{"compound": "Ca3AlAs3", "space_group": "Pnma", "system": "anion: As", "method": "r2SCAN+rVV10", "reaction energy for hydrolysis to AsH3 [eV per H₂O]": -1.40}
{"compound": "Ag3Al", "space_group": "Pm-3m", "system": "(221) slab", "method": "r2SCAN", "specific surface energy [J m⁻²]": 1.05}
{"compound": "Zr2TiPb", "space_group": "Fm-3m", "method": "PBE", "largest local moment [Bohr magnetons]": 1.25, "Js [T]": 0.25, "magnitude of the spin polarisation P at the Fermi energy [%]": 22, "energy of the lowest non-ferromagnetic order relative to the ferromagnetic state [meV per magnetic atom]": 90.8}
{"compound": "Li7Mn5As6", "space_group": "C222", "method": "PBE", "magnetization M [μB per atom]": 0.00}
{"compound": "K3OsN3", "space_group": "C2/m", "method": "r2SCAN+rVV10", "mean atomic volume [Å³/atom]": 18.8}
{"compound": "PtI2", "space_group": "C2/m", "method": "r2SCAN+rVV10", "mean atomic volume [Å³/atom]": 33.6}
{"compound": "Li2CuMn3N3", "space_group": "Pmmn", "method": "r2SCAN", "magnetization M [μB per atom]": 0.00}
{"compound": "Mn2MoO5", "space_group": "C2/m", "method": "r2SCAN+U", "crystallographic density Dx [g/cm3]": 3.87, "energy above the lowest-energy combination of other phases [meV per atom]": 52}